DFT results

hybrid DFT (HSE06) predicts that Si2As3PO14 (#1) (remark: doubtful: it includes the strain energy of another functional's geometry) has a mixing energy relative to SiP2O7 and SiAs2O7 in the P21/c structure of 6.937 meV atom⁻¹.